gaseous SiCl2(OiPr)⁻, singlet, anion of: dichloro(isopropoxo)silicon by ωB97X-D3(BJ) -> Hirshfeld charge on Si 0.01 e, q_Hirshfeld per Cl atom -0.33 e, total Hirshfeld charge of the OCH(CH₃)₂ fragment -0.34 e
gas-phase dissociative electron attachment e⁻ + ZrCl4(OMe2) → ZrCl4⁻ + Me2O by PBE0-D3(BJ)//ωB97X-D3(BJ) (remark: not checked against measurements) -> 0 K thermochemical threshold energy -0.90 eV
amorphous In-Ga-Zn-O (In:Ga:Zn = 3:1:2), In atom (bonded to 5 O at 2.07 to 2.26 Å), defect-free, quenched sample 4 by r²SCAN (remark: such values missed their lab check, which had only other elements; a learned potential made the glass) -> ¹¹⁵In NMR quadrupolar coupling parameter C_Q 331 MHz, quadrupolar asymmetry parameter η_Q 0.33
clean Al(110) surface after uptake of 13.3 O atoms/nm², 0.90 nm² cell by r2SCAN+rVV10 (remark: a rebuilt layer, which a real surface needn't reach; from a provisional projection) -> average O-Al ICOHP for added O bonded to 3 Al (at least one of them more than 0.6 Å above the O) -5.39 eV, mean ICOBI per O–Al bond for added O coordinated to 3 Al and lying more than 0.6 Å below at least one of them 0.51
Si(100)-(2×1), with one H on each dimer atom, SiH3(NSi2H6) adsorbed, 1.18 nm² cell by r2SCAN+rVV10 (remark: not checked against measurements) -> molecular adsorption energy (negative if bound) -0.42 eV
the reaction Al(CH3)2BrCl* → Al(CH3)2Cl* + Br* on Al-terminated γ-TiAl(110) by RPBE//rev-vdW-DF2 (remark: this method puts whole depositions too far uphill) -> ΔE of reaction with adsorbates at infinite separation 0.11 eV
reaction CH₃NC(CH₃)NCH* + O* → CH₃NC(CH₃)NC* + OH* on the Rh(111) surface by optB88-vdW//rev-vdW-DF2 (remark: the same calculation in rev-vdW-DF2 missed its lab check) -> activation energy relative to the separately adsorbed reactants 1.53 eV
[MoO₂(C₂H₄NO₂)(OH)(H₂O)] species in an aqueous medium, distorted octahedral, singlet, ligand bound by 1 amine N and 1 carboxyl O; ligand, in any protonation state: glycinate by B3LYP-D4/C-PCM with no outer waters -> highest harmonic frequency 3830 1/cm